Relaxed structures from a DFT study of Re on Mg's site in MgZn7Se8 (F-43m)

They can include metastable forms and reference structures, such as a clean host or a free molecule. Learned potentials proposed many of the starting structures, and made any amorphous part.

A periodic cell (Mg7ReSe64Zn56, charge +1), relaxed in r2SCAN:
128
Lattice="-11.4043 0 11.4043 0 11.4043 11.4043 -11.4043 11.4043 0" pbc="T T T"
Zn -2.864 2.863 0.037
Zn -8.543 8.542 0.036
Zn -2.863 0.04 2.858
Zn -5.714 2.861 2.858
Zn -0.046 2.859 2.855
Zn -8.548 5.695 2.857
Zn -2.863 5.714 2.859
Zn -11.367 8.545 2.858
Zn -5.695 8.545 2.858
Zn -8.547 11.363 2.857
Se -4.278 4.274 4.275
Se -7.13 7.127 4.275
Se -9.981 9.978 4.283
Se -12.832 12.827 4.284
Zn -8.548 2.86 5.692
Zn -2.862 2.861 5.71
Zn -5.706 5.701 5.7
Mg 0.001 5.697 5.699
Zn -8.547 8.546 5.71
Zn -2.864 8.542 5.689
Zn -14.253 8.558 5.704
Zn -11.407 11.405 5.719
Zn -8.56 14.25 5.701
Se -7.131 4.274 7.128
Se -4.28 7.125 7.125
Se -12.833 9.976 7.13
Se -9.979 12.83 7.13
Se -9.951 7.16 7.157
Se -7.163 9.949 7.158
Se -15.65 12.859 7.159
Se -12.861 15.646 7.16
Zn -8.545 0.038 8.54
Zn -11.369 2.863 8.54
Zn -5.695 2.86 8.543
Zn -8.547 5.713 8.543
Zn -2.864 5.692 8.54
Zn -5.716 8.544 8.541
Zn -0.042 8.541 8.537
Zn -2.866 11.365 8.538
Zn -14.254 5.708 8.554
Zn -17.104 8.558 8.555
Zn -11.402 8.556 8.554
Zn -14.255 11.409 8.555
Zn -8.558 11.4 8.553
Zn -11.411 14.253 8.555
Zn -5.71 14.251 8.554
Zn -8.56 17.102 8.555
Se -7.161 7.159 9.948
Se -9.946 9.944 9.943
Se -12.863 12.86 9.946
Se -15.649 15.646 9.947
Se -9.982 4.285 9.976
Se -12.834 7.13 9.976
Se -15.679 9.975 9.976
Se -4.288 9.977 9.975
Se -18.525 12.827 9.977
Se -7.134 12.83 9.975
Se -9.979 15.675 9.976
Se -12.832 18.521 9.976
Zn -8.55 2.858 11.359
Zn -11.408 5.721 11.403
Mg -5.704 5.698 11.404
Zn -2.863 8.545 11.361
Zn -14.256 8.556 11.407
Zn -8.557 8.555 11.399
Zn -17.092 11.404 11.403
Mg -11.405 11.401 11.403
Zn -5.723 11.404 11.401
Zn -14.255 14.253 11.399
Zn -8.558 14.254 11.407
Zn -11.407 17.089 11.402
Mg -5.703 17.103 11.401
Se -12.834 4.285 12.828
Se -9.979 7.13 12.83
Se -18.525 9.976 12.828
Se -7.134 9.976 12.829
Se -21.422 12.791 12.792
Se -15.679 12.829 12.83
Se -4.288 12.828 12.826
Se -12.833 15.675 12.83
Se -9.982 18.522 12.826
Se -12.797 21.416 12.791
Se -15.651 7.159 12.858
Se -12.865 9.944 12.862
Se -9.947 12.861 12.861
Se -18.587 15.626 12.856
Se -7.164 15.647 12.859
Se -15.633 18.58 12.857
Zn -8.56 5.704 14.248
Zn -5.709 8.557 14.248
Zn -17.107 14.251 14.248
Zn -14.253 17.103 14.248
Zn -11.411 8.555 14.252
Zn -14.255 11.4 14.251
Zn -8.557 11.409 14.252
Zn -11.402 14.253 14.251
Se -12.86 7.158 15.648
Se -15.65 9.948 15.646
Se -18.586 12.858 15.627
Se -7.162 12.859 15.648
Se -21.355 15.626 15.625
Se -9.95 15.647 15.645
Se -12.861 18.58 15.629
Se -15.633 21.351 15.629
Se -9.98 9.976 15.675
Se -12.834 12.829 15.675
Se -15.683 15.678 15.676
Se -18.536 18.53 15.676
Zn -8.56 8.557 17.098
Mg -17.109 11.406 17.104
Zn -11.409 11.403 17.087
Mg -5.703 11.403 17.104
Zn -14.255 14.252 17.099
Zn -17.11 17.106 17.104
Mg -11.407 17.105 17.104
Se -12.834 9.975 18.52
Se -9.983 12.827 18.521
Se -18.537 15.676 18.53
Se -15.682 18.531 18.53
Se -15.633 12.861 18.579
Se -12.865 15.63 18.579
Se -21.354 18.578 18.577
Se -18.583 21.35 18.578
Se -15.633 15.629 21.348
Se -18.582 18.578 21.35
Se -12.798 12.792 21.416
Se -21.419 21.411 21.412
Re -11.403 11.401 22.801

A periodic cell (Mg7ReSe64Zn56, atomic moments summing to 4.1 μB), relaxed in r2SCAN:
128
Lattice="-11.4043 0 11.4043 0 11.4043 11.4043 -11.4043 11.4043 0" pbc="T T T"
Re -0.012 0.009 0.002
Zn -2.857 2.855 0.001
Zn -8.554 8.552 0.003
Zn -2.855 0.004 2.853
Zn -0.003 2.855 2.855
Zn -11.404 8.549 2.855
Zn -8.548 11.401 2.858
Se -4.275 4.273 4.274
Se -7.13 7.128 4.275
Se -9.983 9.98 4.269
Se -12.827 12.824 4.269
Zn -2.848 2.849 5.698
Zn -5.704 5.701 5.701
Zn -14.259 8.552 5.705
Zn -8.558 8.557 5.699
Zn -2.851 8.554 5.701
Zn -11.405 11.405 5.702
Mg -5.705 11.404 5.7
Zn -8.554 14.257 5.705
Mg -11.402 17.105 5.703
Se -7.13 4.274 7.129
Se -4.277 7.127 7.128
Se -12.83 9.978 7.128
Se -9.979 12.829 7.129
Se -9.944 7.161 7.159
Se -7.165 9.941 7.161
Se -15.646 12.866 7.159
Se -12.867 15.645 7.161
Zn -11.404 2.856 8.547
Zn -2.866 11.398 8.54
Zn -8.553 0.005 8.55
Zn -5.705 2.848 8.556
Zn -14.257 5.705 8.552
Zn -8.559 5.699 8.556
Zn -2.849 5.704 8.553
Zn -17.107 8.555 8.553
Zn -11.406 8.553 8.553
Zn -5.705 8.555 8.553
Zn -0.006 8.553 8.552
Zn -14.257 11.405 8.553
Zn -8.553 11.405 8.552
Zn -11.405 14.257 8.553
Zn -5.706 14.257 8.553
Zn -8.555 17.108 8.554
Se -7.162 7.159 9.943
Se -9.943 9.944 9.942
Se -12.863 12.864 9.945
Se -15.646 15.647 9.941
Se -9.983 4.267 9.981
Se -12.831 7.126 9.979
Se -15.681 9.978 9.979
Se -4.275 9.978 9.978
Se -18.539 12.826 9.981
Se -7.129 12.828 9.979
Se -9.98 15.679 9.98
Se -12.83 18.537 9.98
Zn -8.552 2.855 11.402
Zn -11.405 5.701 11.404
Zn -2.862 8.546 11.397
Zn -14.256 8.554 11.404
Zn -8.554 8.553 11.404
Zn -17.108 11.405 11.405
Mg -11.404 11.402 11.404
Zn -5.703 11.404 11.404
Zn -14.257 14.256 11.404
Zn -8.553 14.257 11.404
Mg -17.109 17.102 11.406
Zn -11.406 17.108 11.404
Mg -5.704 17.105 11.402
Se -12.827 4.267 12.825
Se -9.98 7.126 12.83
Se -18.54 9.98 12.827
Se -7.129 9.977 12.829
Se -15.681 12.829 12.83
Se -4.271 12.826 12.826
Se -12.831 15.681 12.83
Se -9.983 18.538 12.827
Se -15.647 7.161 12.863
Se -12.866 9.943 12.865
Se -21.342 12.867 12.871
Se -9.945 12.865 12.863
Se -18.568 15.647 12.869
Se -7.163 15.646 12.866
Se -15.653 18.562 12.868
Se -12.875 21.337 12.869
Zn -14.253 5.699 14.251
Zn -8.553 5.706 14.256
Zn -17.11 8.555 14.251
Zn -11.406 8.554 14.255
Zn -5.707 8.553 14.258
Zn -14.256 11.405 14.255
Zn -8.554 11.405 14.255
Zn -17.107 14.258 14.256
Zn -11.406 14.256 14.255
Zn -5.701 14.254 14.251
Zn -14.259 17.105 14.258
Zn -8.557 17.11 14.25
Se -12.864 7.159 15.646
Se -15.647 9.942 15.644
Se -18.564 12.87 15.65
Se -7.16 12.865 15.646
Se -21.344 15.649 15.647
Se -9.942 15.648 15.644
Se -15.649 21.345 15.648
Se -9.98 9.978 15.68
Se -12.831 12.829 15.681
Se -15.684 15.679 15.682
Se -18.534 18.531 15.684
Se -12.87 18.563 15.65
Zn -8.555 8.556 17.107
Zn -11.407 11.405 17.107
Zn -14.258 14.258 17.105
Zn -8.557 14.253 17.107
Zn -17.109 17.107 17.108
Mg -11.406 17.104 17.106
Mg -17.107 22.806 17.107
Se -12.831 9.979 18.537
Se -9.983 12.827 18.537
Se -18.534 15.682 18.534
Se -15.684 18.531 18.533
Se -15.655 12.871 18.558
Se -12.871 15.649 18.563
Se -21.346 18.565 18.563
Se -18.566 21.346 18.566
Se -12.877 12.869 21.334
Se -15.65 15.651 21.343
Se -18.563 18.565 21.345
Se -21.347 21.347 21.346

A periodic cell (Mg7ReSe64Zn56, charge +2, atomic moments summing to 0.9 μB), relaxed in r2SCAN with forces of up to 0.11 eV/Å left:
128
Lattice="-11.4043 0 11.4043 0 11.4043 11.4043 -11.4043 11.4043 0" pbc="T T T"
Mg -5.703 5.703 0.004
Re -11.398 11.399 0
Zn -2.887 2.893 0.075
Zn -8.516 8.519 0.074
Zn -2.887 0.081 2.89
Zn -5.725 2.876 2.873
Zn -0.088 2.905 2.899
Zn -8.538 5.688 2.87
Zn -2.871 5.728 2.873
Zn -11.321 8.514 2.901
Zn -5.685 8.538 2.871
Zn -8.52 11.34 2.89
Se -4.277 4.278 4.279
Se -7.129 7.128 4.279
Se -9.98 9.985 4.296
Se -12.825 12.83 4.297
Mg -5.702 0.007 5.704
Zn -8.538 2.872 5.685
Zn -2.869 2.874 5.722
Mg -11.404 5.702 5.703
Zn -5.705 5.705 5.705
Mg 0 5.703 5.704
Zn -8.537 8.538 5.722
Zn -2.87 8.537 5.684
Zn -14.25 8.569 5.714
Zn -11.404 11.407 5.744
Mg -5.702 11.405 5.703
Zn -8.559 14.249 5.714
Se -7.131 4.277 7.13
Se -4.277 7.128 7.129
Se -12.833 9.979 7.138
Se -9.976 12.834 7.138
Se -9.955 7.163 7.161
Se -7.163 9.953 7.162
Se -15.646 12.859 7.162
Se -12.856 15.649 7.163
Zn -8.521 0.076 8.518
Zn -11.321 2.903 8.511
Zn -5.683 2.873 8.535
Zn -8.537 5.726 8.535
Zn -2.867 5.689 8.536
Zn -5.722 8.538 8.535
Zn -0.085 8.512 8.506
Zn -2.888 11.34 8.518
Zn -14.251 5.719 8.564
Zn -17.095 8.565 8.562
Zn -11.399 8.562 8.56
Zn -14.252 11.415 8.562
Zn -8.559 11.4 8.561
Zn -11.413 14.253 8.562
Zn -5.715 14.253 8.561
Zn -8.56 17.101 8.567
Se -9.946 9.947 9.947
Se -12.862 12.863 9.949
Se -9.982 4.299 9.982
Se -12.834 7.138 9.979
Se -7.161 7.163 9.953
Se -15.676 9.98 9.98
Se -4.294 9.982 9.979
Se -18.516 12.833 9.98
Se -7.135 12.833 9.978
Se -15.645 15.649 9.951
Se -9.977 15.676 9.979
Se -12.827 18.518 9.983
Zn -8.522 2.892 11.334
Zn -2.889 8.522 11.334
Zn -11.406 5.746 11.405
Mg -5.702 5.702 11.401
Zn -14.253 8.564 11.413
Zn -8.559 8.562 11.399
Zn -17.075 11.408 11.407
Mg -11.405 11.404 11.406
Zn -5.738 11.408 11.405
Zn -14.251 14.252 11.398
Zn -8.56 14.253 11.413
Zn -11.405 17.072 11.406
Se -12.83 4.3 12.83
Se -9.978 7.138 12.833
Se -18.518 9.981 12.834
Se -7.135 9.979 12.833
Se -21.425 12.779 12.775
Se -15.675 12.833 12.833
Se -4.295 12.834 12.831
Se -12.833 15.674 12.833
Se -9.983 18.519 12.829
Se -12.801 21.437 12.776
Se -15.649 7.163 12.858
Se -12.864 9.947 12.864
Se -9.948 12.863 12.863
Se -18.586 15.629 12.861
Se -7.165 15.65 12.859
Se -15.632 18.586 12.86
Zn -8.558 5.72 14.245
Zn -5.715 8.566 14.248
Zn -14.252 11.4 14.25
Zn -17.095 14.253 14.249
Zn -11.399 14.252 14.25
Zn -14.25 17.101 14.244
Zn -11.413 8.563 14.252
Zn -8.56 11.415 14.251
Se -15.647 9.953 15.648
Se -18.584 12.865 15.628
Se -21.347 15.627 15.624
Se -9.953 15.649 15.647
Se -12.864 18.59 15.627
Se -15.629 21.356 15.628
Se -12.855 7.162 15.651
Se -9.978 9.979 15.675
Se -12.834 12.833 15.674
Se -7.163 12.858 15.65
Se -15.678 15.683 15.68
Se -18.535 18.537 15.681
Zn -8.559 8.569 17.096
Zn -11.407 11.408 17.069
Zn -14.251 14.249 17.096
Zn -17.108 17.112 17.107
Se -12.831 9.984 18.516
Se -9.985 12.83 18.516
Se -18.536 15.683 18.535
Se -15.678 18.537 18.533
Se -15.63 12.865 18.587
Se -12.866 15.627 18.591
Se -21.349 18.591 18.588
Se -18.584 21.356 18.587
Se -12.789 12.776 21.446
Se -15.628 15.629 21.352
Se -18.582 18.588 21.354
Se -21.414 21.432 21.437

A periodic cell (Mg3ReSe32Zn28, charge +3, net moment 2 μB), relaxed in HSE06:
64
Lattice="0 11.4043 0 -11.4043 0 0 0 0 11.4043" pbc="T T T"
Zn -2.923 2.919 0.106
Zn -8.482 8.478 0.106
Se -1.337 10.064 1.336
Se -10.036 1.365 1.368
Se -4.295 1.421 1.418
Se -7.173 4.228 1.449
Se -1.42 4.293 1.419
Se -9.98 7.105 1.418
Se -7.107 9.981 1.419
Se -4.221 7.18 1.454
Zn -2.925 0.114 2.924
Zn -5.709 2.862 2.86
Zn -0.107 2.92 2.922
Zn -8.539 5.692 2.861
Zn -2.863 5.704 2.862
Zn -11.288 8.476 2.923
Zn -5.697 8.538 2.862
Zn -8.482 11.294 2.921
Se -7.175 1.455 4.225
Se -9.946 4.227 4.225
Se -1.455 7.18 4.22
Se -4.222 9.946 4.221
Se -1.419 1.421 4.294
Se -4.273 4.274 4.272
Se -7.126 7.128 4.272
Se -9.979 9.981 4.294
Zn -8.54 2.861 5.698
Zn -2.861 2.862 5.708
Zn -5.7 5.701 5.7
Mg 0.001 5.705 5.696
Zn -8.539 8.539 5.708
Zn -2.863 8.538 5.697
Zn -11.402 11.402 5.703
Mg -5.697 11.401 5.696
Se -9.978 1.422 7.106
Se -7.125 4.276 7.124
Se -4.273 7.128 7.126
Se -1.42 9.981 7.106
Se -4.226 1.456 7.174
Se -1.45 4.228 7.172
Se -9.945 7.175 7.174
Se -7.173 9.95 7.172
Zn -8.484 0.1 8.483
Zn -11.301 2.916 8.483
Zn -5.699 2.861 8.539
Zn -8.54 5.703 8.539
Zn -2.862 5.692 8.538
Zn -5.709 8.539 8.538
Zn -0.107 8.478 8.481
Zn -2.922 11.294 8.481
Se -4.226 4.227 9.944
Se -7.175 7.175 9.944
Se -7.107 1.422 9.977
Se -1.368 1.365 10.036
Se -9.978 4.293 9.977
Se -1.419 7.106 9.979
Se -10.037 10.033 10.036
Se -4.295 9.981 9.978
Zn -8.484 2.917 11.3
Zn -2.923 8.477 11.287
Re -11.386 0.015 11.386
Zn -11.402 5.695 11.401
Mg -5.697 5.705 11.403
Zn -5.705 11.402 11.401

A periodic cell (Mg3ReSe32Zn28, charge +1), relaxed in HSE06 with forces of up to 0.13 eV/Å left:
64
Lattice="0 11.4043 0 -11.4043 0 0 0 0 11.4043" pbc="T T T"
Zn -5.697 0.004 0.007
Zn -2.85 2.86 0.042
Zn -11.394 5.704 0.008
Mg -5.693 5.71 0.008
Zn -8.542 8.552 0.041
Se -10.01 1.391 1.385
Se -4.275 1.429 1.428
Se -1.415 4.287 1.428
Se -9.971 7.127 1.427
Se -7.115 9.986 1.427
Se -1.369 10.031 1.383
Se -7.164 4.238 1.453
Se -4.219 7.183 1.453
Zn -2.845 0.042 2.858
Zn -5.7 2.858 2.858
Zn -0.031 2.856 2.86
Zn -8.544 5.701 2.859
Zn -2.847 5.711 2.858
Zn -11.358 8.558 2.857
Zn -5.692 8.554 2.858
Zn -8.543 11.373 2.859
Se -7.166 1.454 4.234
Se -9.948 4.235 4.233
Se -1.441 7.184 4.228
Se -4.22 9.96 4.228
Se -1.415 1.429 4.286
Se -4.267 4.281 4.277
Se -7.119 7.133 4.278
Se -9.97 9.987 4.286
Zn -11.394 0.005 5.708
Mg -5.692 0.003 5.7
Zn -8.544 2.857 5.704
Zn -2.847 2.857 5.711
Mg -11.397 5.711 5.7
Zn -5.693 5.707 5.707
Zn -8.543 8.554 5.711
Zn -2.846 8.556 5.703
Se -9.969 1.43 7.126
Se -7.119 4.281 7.13
Se -4.265 7.137 7.134
Se -1.414 9.985 7.126
Se -4.224 1.454 7.176
Se -1.44 4.237 7.174
Se -9.947 7.178 7.176
Se -7.163 9.961 7.173
Zn -8.537 0.038 8.551
Zn -11.361 2.864 8.55
Zn -5.695 2.856 8.555
Zn -8.544 5.707 8.554
Zn -2.845 5.7 8.557
Zn -5.699 8.556 8.557
Zn -0.029 8.55 8.554
Zn -2.85 11.372 8.553
Se -7.114 1.43 9.984
Se -1.378 1.396 10.018
Se -4.225 4.235 9.959
Se -9.969 4.287 9.984
Se -1.415 7.126 9.984
Se -7.166 7.177 9.958
Se -10.007 10.025 10.021
Se -4.273 9.986 9.984
Re -11.391 0.013 11.398
Zn -8.539 2.861 11.374
Zn -2.844 8.556 11.372

A periodic cell (Mg3ReSe32Zn28, charge -1), relaxed in HSE06 with forces of up to 0.18 eV/Å left:
64
Lattice="0 11.4043 0 -11.4043 0 0 0 0 11.4043" pbc="T T T"
Zn -8.594 2.808 0.009
Re -0.262 11.141 0.269
Se -10.076 1.323 1.26
Se -4.262 1.466 1.4
Se -1.404 4.285 1.416
Se -9.935 7.14 1.4
Se -4.251 7.151 1.439
Se -7.117 9.997 1.415
Se -7.168 4.233 1.453
Se -1.631 9.77 1.645
Zn -8.6 0.058 2.762
Zn -11.342 2.8 2.761
Zn -5.689 2.867 2.843
Zn -8.533 5.713 2.844
Zn -2.825 5.716 2.837
Zn -5.686 8.576 2.837
Zn -2.867 0.09 2.878
Zn -11.312 8.534 2.878
Se -7.157 1.454 4.218
Se -9.947 4.243 4.217
Se -1.388 1.467 4.274
Se -4.256 4.292 4.268
Se -7.109 7.144 4.269
Se -1.425 7.15 4.261
Se -9.935 10.012 4.273
Se -4.25 9.975 4.261
Zn -11.382 0.018 5.705
Mg -5.713 0.018 5.723
Zn -8.537 2.863 5.68
Zn -2.83 2.868 5.702
Mg -11.382 5.688 5.724
Zn -5.684 5.716 5.701
Zn -8.533 8.57 5.701
Zn -2.824 8.576 5.695
Se -9.951 1.449 7.112
Se -7.107 4.293 7.12
Se -4.255 7.147 7.122
Se -1.403 9.997 7.126
Se -4.207 1.455 7.168
Se -1.439 4.235 7.178
Se -9.946 7.194 7.168
Se -7.165 9.962 7.178
Zn -2.829 5.712 8.548
Zn -5.689 8.572 8.549
Zn -8.593 0.002 8.602
Zn -2.752 0.059 8.61
Zn -11.398 2.809 8.601
Zn -5.673 2.861 8.552
Zn -8.539 5.729 8.55
Zn -11.341 8.65 8.611
Se -1.387 7.139 9.949
Se -4.262 10.014 9.95
Se -7.105 1.448 9.965
Se -4.208 4.244 9.958
Se -9.952 4.297 9.965
Se -7.157 7.192 9.957
Se -1.25 1.328 10.083
Se -10.074 10.152 10.086
Zn -2.867 8.534 11.327
Zn -5.697 0.019 11.396
Zn -2.751 2.802 11.352
Zn -11.381 5.705 11.396
Mg -5.715 5.686 11.399
Zn -8.6 8.649 11.352

A periodic cell (Mg3ReSe32Zn28, charge +5), relaxed in HSE06 with forces of up to 0.17 eV/Å left:
64
Lattice="0 11.4043 0 -11.4043 0 0 0 0 11.4043" pbc="T T T"
Zn -3.012 3.003 0.171
Zn -8.404 8.396 0.173
Se -10.082 1.331 1.312
Se -1.285 10.128 1.275
Se -4.313 1.419 1.413
Se -1.423 4.301 1.415
Se -9.992 7.096 1.413
Se -7.107 9.989 1.415
Se -7.185 4.225 1.463
Se -4.242 7.167 1.475
Zn -5.717 2.872 2.871
Zn -8.538 5.693 2.87
Zn -2.881 5.692 2.875
Zn -5.717 8.529 2.874
Zn -3.055 0.207 3.047
Zn -0.178 3.005 3.006
Zn -11.203 8.355 3.048
Zn -8.405 11.232 3.006
Se -7.179 1.467 4.227
Se -9.941 4.229 4.227
Se -1.48 7.167 4.237
Se -4.242 9.929 4.236
Se -1.42 1.418 4.305
Se -4.284 4.273 4.278
Se -7.138 7.127 4.276
Se -9.992 9.991 4.306
Mg -5.714 0.002 5.708
Zn -0.004 0.003 5.712
Zn -8.535 2.874 5.7
Zn -2.876 2.872 5.709
Zn -5.71 5.701 5.702
Mg -0.002 5.694 5.709
Zn -8.538 8.534 5.71
Zn -2.88 8.529 5.711
Se -9.984 1.428 7.093
Se -7.13 4.279 7.124
Se -4.284 7.126 7.13
Se -1.423 9.989 7.103
Se -4.233 1.468 7.173
Se -1.47 4.225 7.178
Se -9.941 7.176 7.174
Se -7.185 9.94 7.178
Zn -8.41 0.18 8.404
Zn -11.234 2.997 8.406
Zn -0.179 8.397 8.398
Zn -3.012 11.234 8.401
Zn -5.705 2.875 8.529
Zn -8.534 5.704 8.529
Zn -2.876 5.694 8.531
Zn -5.716 8.533 8.531
Se -4.233 4.23 9.935
Se -7.179 7.176 9.936
Se -7.099 1.427 9.976
Se -9.983 4.311 9.975
Se -1.421 7.098 9.986
Se -4.313 9.99 9.984
Se -1.318 1.328 10.076
Se -10.082 10.092 10.074
Zn -8.412 2.999 11.224
Zn -3.055 8.356 11.196
Re -11.389 0.019 11.385
Zn -5.718 0.003 11.4
Mg -5.714 5.694 11.401
Zn -0.004 5.691 11.4

A periodic cell (Mg3ReSe32Zn28, charge +4, net moment 1 μB), relaxed in HSE06:
64
Lattice="0 11.4043 0 -11.4043 0 0 0 0 11.4043" pbc="T T T"
Zn -2.967 2.956 0.136
Zn -8.443 8.438 0.129
Se -10.073 1.363 1.34
Se -1.28 10.061 1.299
Se -4.303 1.414 1.415
Se -1.417 4.289 1.415
Se -9.982 7.101 1.411
Se -7.103 9.98 1.413
Se -7.174 4.227 1.454
Se -4.231 7.168 1.463
Zn -5.708 2.865 2.861
Zn -8.536 5.691 2.866
Zn -2.87 5.699 2.87
Zn -5.708 8.53 2.863
Zn -3.008 0.165 3.004
Zn -0.128 2.944 2.952
Zn -11.255 8.432 2.964
Zn -8.425 11.249 2.976
Se -7.171 1.463 4.229
Se -9.944 4.229 4.227
Se -1.462 7.171 4.225
Se -4.239 9.928 4.236
Se -1.416 1.414 4.297
Se -4.275 4.27 4.274
Se -7.128 7.123 4.273
Se -9.981 9.98 4.3
Zn -8.54 2.868 5.699
Zn -2.861 2.867 5.706
Zn -5.701 5.699 5.699
Mg -0.001 5.7 5.697
Zn -8.538 8.525 5.708
Zn -2.866 8.527 5.703
Zn -11.401 11.399 5.704
Mg -5.706 11.402 5.704
Se -9.978 1.416 7.096
Se -7.123 4.274 7.12
Se -4.274 7.123 7.126
Se -1.416 9.98 7.102
Se -4.229 1.464 7.168
Se -1.451 4.227 7.171
Se -9.943 7.165 7.171
Se -7.174 9.936 7.171
Zn -8.436 0.138 8.435
Zn -2.982 11.246 8.421
Zn -11.27 2.94 8.451
Zn -5.699 2.867 8.535
Zn -8.537 5.694 8.532
Zn -2.865 5.691 8.53
Zn -0.124 8.447 8.452
Zn -5.71 8.526 8.535
Se -4.229 4.23 9.939
Se -7.172 7.163 9.938
Se -7.097 1.418 9.976
Se -9.98 4.294 9.98
Se -1.414 7.102 9.982
Se -4.305 9.979 9.98
Se -1.317 1.362 10.059
Se -10.072 10.021 10.057
Zn -2.98 8.42 11.248
Zn -8.446 2.945 11.267
Re -11.38 0.01 11.382
Zn -11.402 5.69 11.401
Mg -5.701 5.697 11.402
Zn -5.707 11.399 11.399

A periodic cell (Mg3ReSe32Zn28, charge -1, net moment 2 μB), relaxed in HSE06:
64
Lattice="0 11.4043 0 -11.4043 0 0 0 0 11.4043" pbc="T T T"
Zn -8.587 2.819 -0.001
Mg -5.706 5.692 0.019
Zn -2.835 8.564 0.022
Se -10.043 1.365 1.307
Se -4.278 1.433 1.423
Se -1.427 4.294 1.427
Se -9.968 7.122 1.426
Se -7.114 9.977 1.425
Se -7.172 4.229 1.456
Se -4.247 7.158 1.462
Se -1.438 9.959 1.463
Zn -8.608 0.025 2.775
Zn -11.382 2.799 2.776
Zn -0.007 8.556 2.836
Zn -2.843 11.394 2.833
Zn -5.714 2.838 2.852
Zn -8.562 5.686 2.855
Zn -2.846 5.708 2.861
Zn -5.699 8.561 2.86
Se -7.183 1.44 4.228
Se -9.962 4.219 4.23
Se -1.416 1.429 4.264
Se -4.28 4.274 4.27
Se -7.127 7.122 4.269
Se -1.454 7.158 4.262
Se -9.973 9.986 4.263
Se -4.245 9.95 4.259
Mg -5.706 0.007 5.699
Zn -8.57 2.832 5.705
Zn -2.842 2.848 5.689
Mg -11.397 5.694 5.7
Zn -5.701 5.7 5.699
Zn -8.552 8.562 5.687
Zn -2.835 8.57 5.723
Zn -11.403 11.402 5.7
Se -9.98 1.419 7.137
Se -7.129 4.272 7.112
Se -1.459 4.252 7.15
Se -4.269 7.133 7.121
Se -7.146 9.942 7.147
Se -4.234 1.456 7.158
Se -9.944 7.165 7.153
Se -1.411 9.99 7.154
Zn -5.7 2.853 8.547
Zn -8.546 5.705 8.546
Zn -2.806 0.053 8.602
Zn -0.011 2.848 8.573
Zn -2.845 5.711 8.552
Zn -11.352 8.587 8.595
Zn -5.687 8.56 8.553
Zn -8.553 11.388 8.572
Se -4.258 4.265 9.942
Se -7.131 7.143 9.941
Se -7.115 1.431 9.968
Se -1.404 1.486 10.018
Se -9.969 4.291 9.967
Se -1.417 7.138 9.971
Se -9.91 9.98 10.007
Se -4.26 9.987 9.973
Zn -5.697 0.001 11.401
Zn -2.852 2.867 11.397
Zn -11.4 5.704 11.401
Zn -8.534 8.541 11.4
Re -0.053 11.33 11.353

A periodic cell (Mg3ReSe32Zn28, charge -1, net moment 4 μB), relaxed in HSE06 with forces of up to 0.16 eV/Å left:
64
Lattice="0 11.4043 0 -11.4043 0 0 0 0 11.4043" pbc="T T T"
Zn -8.577 2.825 0.008
Mg -5.702 5.697 0.009
Zn -2.833 8.568 0.004
Se -9.975 1.428 1.408
Se -4.27 1.428 1.427
Se -1.418 4.278 1.425
Se -9.973 7.131 1.428
Se -7.124 9.984 1.425
Se -7.162 4.239 1.453
Se -4.246 7.157 1.455
Se -1.463 9.938 1.462
Zn -8.584 0.028 2.809
Zn -11.375 2.819 2.81
Zn -5.708 2.841 2.85
Zn -0.014 8.567 2.839
Zn -2.834 11.387 2.838
Zn -8.56 5.692 2.85
Zn -2.843 5.704 2.851
Zn -5.699 8.56 2.851
Se -7.163 1.453 4.245
Se -9.949 4.237 4.245
Se -1.417 1.429 4.265
Se -4.274 4.277 4.268
Se -7.125 7.127 4.268
Se -1.455 7.156 4.255
Se -4.245 9.946 4.254
Se -9.972 9.985 4.266
Zn -11.402 -0.001 5.701
Mg -5.703 0.004 5.695
Zn -8.562 2.839 5.707
Zn -2.844 2.846 5.693
Mg -11.398 5.697 5.695
Zn -5.7 5.702 5.701
Zn -8.554 8.558 5.692
Zn -2.838 8.565 5.715
Se -9.977 1.424 7.139
Se -4.249 1.458 7.145
Se -7.126 4.275 7.125
Se -1.457 4.252 7.146
Se -4.269 7.132 7.128
Se -9.943 7.151 7.144
Se -7.147 9.944 7.145
Se -1.417 9.985 7.138
Zn -2.824 0.032 8.578
Zn -5.7 2.845 8.553
Zn -0.018 2.842 8.571
Zn -8.555 5.702 8.553
Zn -2.839 5.706 8.556
Zn -11.371 8.575 8.575
Zn -5.694 8.563 8.556
Zn -8.558 11.383 8.57
Se -4.249 4.254 9.944
Se -7.145 7.151 9.944
Se -7.125 1.426 9.976
Se -1.459 1.48 9.957
Se -9.975 4.277 9.976
Se -1.417 7.137 9.971
Se -9.918 9.937 9.953
Se -4.263 9.985 9.972
Re -0.047 11.346 11.345
Zn -5.696 -0.001 11.402
Zn -2.844 2.852 11.401
Zn -11.402 5.705 11.402
Zn -8.549 8.554 11.403
